KNa2YCl6 in R3, +3% biaxial strain parallel to (0001), zero out-of-plane strain | HSE06 | mean distance to the closest neighbouring atom 2.750 angstrom | shortest Y nearest-neighbour distance 2.659 angstrom | distance from Y to its farthest first-shell neighbor 2.664 angstrom